Compound & System & Method & Remark & Result \\
\hline
amorphous In-Ga-Zn oxide (In:Ga:Zn = 3:1:2) & Zn atom (bonded to 4 O at 1.96 to 2.02 Å), defect-free, quenched sample 5 & HSE06 on r2SCAN geometries & such values missed their lab check; a learned potential made the glass & zinc-67 quadrupolar coupling C_Q 32.4 MHz \\
amorphous 4:2:3 indium-gallium-zinc oxide & Zn atom (bonded to 3 O; to 4 O without the defect; 2.56 Å from the defect) at an O vacancy holding two H (charge +2; as one H on metal and a hydroxyl; the missing O was bonded to 3 In and 1 Zn; nearest metals In at 2.0 Å, Zn at 2.1 Å, In at 2.3 Å, In at 2.7 Å and Ga at 3.1 Å) & HSE06 on r2SCAN geometries & such values missed their lab check; a learned potential made the glass & zinc-67 quadrupolar coupling C_Q 52.0 MHz \\
reduced-density amorphous InGaZnO4 (ρ = 5.53 g cm⁻³) & Zn atom (bonded to 5 O; 3.47 Å from the defect) at interstitial H (charge -1; as H on metal; nearest metals Zn at 1.6 Å, Zn at 1.7 Å, In at 2.3 Å, Ga at 3.3 Å and Zn at 3.5 Å) & LAK on r2SCAN geometries & such values missed their lab check; a learned potential made the glass; usually not the lowest form at this charge & zinc-67 quadrupolar coupling C_Q -28.0 MHz \\
amorphous 1:1:4 indium-gallium-zinc oxide & Zn atom (bonded to 5 O; 3.81 Å from the defect) at an O vacancy holding two H (charge 0; as two H on metals; the missing O was bonded to 1 Ga and 2 Zn; nearest metals Zn at 1.8 Å, Zn at 1.9 Å, Ga at 2.4 Å, Zn at 3.3 Å and Ga at 3.3 Å) & r2SCAN & such values missed their lab check; a learned potential made the glass; the sign means little, as η is near 1 & zinc-67 quadrupolar coupling C_Q -16.1 MHz; asymmetry ηQ of the quadrupole coupling tensor 0.99 \\